DFT results

We ran r²SCAN on NaZn3(H2AsO4)(AsO4)2 (space group C2/c) and found that its me* at 3° from a is 0.39 m0 and its me* perpendicular to that axis is 0.35 m0.
When Sc3Ag2Zn9 (space group Immm) is calculated with r²SCAN, the scandium 3d density of states at the Fermi energy per eV per scandium atom is 1.30, the silver 4d density of states at the Fermi energy per eV per silver atom is 0.049 and the zinc 3d density of states at the Fermi energy per eV per zinc atom is 0.009.
When KCr3Se3 (space group P6_3/m) is calculated with r²SCAN, the average Bader charge of K is 0.83 e, the average Bader charge of Cr is 0.81 e and the average Bader charge of Se is -1.09 e.
We ran r2SCAN+U on Fe5O3F7 (space group C2) and found that its energy above the convex hull is 36 meV atom⁻¹ and its density is 4.43 g/cm3.
When C13H11BrO5 (space group P-1) is calculated with r2SCAN+rVV10, the electron occupation of the 2p subshell per carbon atom is 2.6, the barycentre of the filled part of the C 2p band referenced to the valence band edge Ev is -5.34 eV, the electron occupation of the 1s subshell per hydrogen atom is 0.7, the barycentre of the filled part of the H 1s band referenced to the valence band edge Ev is -5.61 eV, the electron occupation of the 2p subshell per oxygen atom is 4.3 and the barycentre of the filled part of the O 2p band referenced to the valence band edge Ev is -4.31 eV.
When Ti2FeIr2CuAl2 (space group P-4m2) is calculated with r²SCAN, the titanium 3d density of states at the Fermi energy per eV per titanium atom is 0.51, the iron 3d density of states at the Fermi energy per eV per iron atom is 0.88, the iridium 5d density of states at the Fermi energy per eV per iridium atom is 0.36, the copper 3d density of states at the Fermi energy per eV per copper atom is 0.18 and the aluminum 3p density of states at the Fermi energy per eV per aluminum atom is 0.28.
We ran r²SCAN on La2NiCu3Ga4 (space group P-4m2) and found that its DOS at the Fermi level is 0.72 per eV per atom.
We ran r2SCAN+U on CuV2Te2O10 (space group P-1) and found that its electric field gradient Vzz at Cu is 17.5 ×10²¹ V/m², its asymmetry parameter of the electric field gradient at Cu is 1, its magnitude of the Cu quadrupole coupling constant is 92.8 MHz, its Cu NQR frequency ν_NQR (highest line) is 53.6 MHz, its electric field gradient Vzz at V is -4.50 ×10²¹ V/m² and its asymmetry parameter of the electric field gradient at V is 0.44.
When CoNi9Zn2 (space group P4/mmm) is calculated with r²SCAN, the average Bader charge of Co is 0.25 e, the average Bader charge of Ni is -0.10 e and the average Bader charge of Zn is 0.31 e.
We ran r²SCAN on BaAgZnIn2 (space group Imm2) and found that its ΔHf is -0.36 eV/atom.
We ran r2SCAN+rVV10 on BaSrPtZn (space group R3m) and found that its ΔHf is -0.59 eV/atom.
When La6Sb3As2Se (space group C2/m) is calculated with r2SCAN+rVV10, the selenium 4p density of states at the Fermi energy per eV per selenium atom is 0.033.
We ran r²SCAN on Mg8IrPd2 (space group Immm) and found that its imaginary part of the dielectric constant due to interband transitions at 0.5 eV is 55, its imaginary part of the dielectric constant due to interband transitions at 0.75 eV is 45, its imaginary part of the dielectric constant due to interband transitions at 1 eV is 38, its imaginary part of the dielectric constant due to interband transitions at 1.25 eV is 30, its imaginary part of the dielectric constant due to interband transitions at 1.5 eV is 21 and its imaginary part of the dielectric constant due to interband transitions at 2 eV is 12.
When La2MnFeSi4 (space group Amm2) is calculated with r²SCAN, the d ln M/d ln V is 1.26 and the bulk modulus (K) is 88.4 GPa.
We ran r²SCAN on K2SbB3O8 (space group P2_1/c) and found that its B–O nearest-neighbor distance is 1.36 Å, its Sb–O nearest-neighbor distance is 1.94 Å and its K–O nearest-neighbor distance is 2.62 Å.
When CaCdMnF6 (space group P42nm) is calculated with r2SCAN+U shifted to the HSE06 gap, the refractive index extrapolated to infinite wavelength is 1.48, the electronic dielectric constant is 2.19, the index of refraction at 589 nm is 1.49, the double refraction at long wavelengths is 0.025, the birefringence Δn at 589 nm is 0.025 and the Abbe number is 68.